According to PBEsol + transition-state theory with r2SCAN vibrations, hexagonal VSi2 (vanadium disilicide) (P6222) (0.2 at% V above stoichiometry) (remark: the same calculation in r2SCAN missed its lab check on diffusion in compounds; leaves out a mechanism that could be faster; a lower path may exist) has an Ea of V net-transport diffusivity (not tracer) at 300 °C, ∥ c of 5.51 eV, a base-10 logarithm of the net-transport diffusion coefficient of vanadium along [001], as distinct from its tracer value, in cm²/s at 100 °C of -74.9, a base-10 logarithm of the net-transport diffusion coefficient of vanadium along [001], as distinct from its tracer value, in cm²/s at 300 °C of -48.9 and a base-10 logarithm of the net-transport diffusion coefficient of vanadium along [001], as distinct from its tracer value, in cm²/s at 400 °C of -41.7.